Simulation summary

formula  symmetry  functional  result
LiB2H7  I-4  PBE  computed minimum direct energy gap 6.62 eV
CsNaAu2S2 (cesium sodium gold sulfide)  Cmme  HSE06  computed minimum direct energy gap 2.88 eV
NaSrP (sodium strontium phosphide)  F-43m  HSE06  computed minimum direct energy gap 2.56 eV
LiAlS2 (lithium aluminum sulfide)  I-42d  r2SCANh  computed minimum direct energy gap 4.64 eV; volumetric mass density 2.06 g/cm^3; formation energy with respect to competing phases -88 meV per atom